Computed values

compound, space group, case, functional, "near-Fermi-level density of states (DOS, window half-width ≈ 0.2 eV) [states/eV per atom]"
HgW8, "I4/mmm, no. 139", -, r²SCAN, 0.691
Ag2BC2, "I4/mmm, no. 139", on the lattice of Mg2BC2, optB86b-vdW, 0.556